DFT results

CSi, migration of the iron interstitial, 3C, doubly positive by HSE06 (remark: At the highest saddle the closed shell isn't the lowest electronic state; If the spin changes on the way, to 4 unpaired electrons, the barrier in r2SCAN could be as low as 2.76 eV; If the spin changes on the way, to 4 unpaired electrons, the barrier in HSE06 could be as low as 2.55 eV; If the spin changes on the way, to 2 unpaired electrons, the barrier in r2SCAN in the smaller cell could be as low as 2.86 eV; this method missed its lab check) => 3D migration barrier 3.53 eV
Al<sub>2</sub>O<sub>3</sub> [R-3c], migration of the platinum interstitial, corundum, net charge 0 by HSE06 (remark: r2SCAN's barrier changed by +0.32 eV from the smaller supercell to the larger, so it may not be converged in the cell's size) => 3D migration barrier 1.21 eV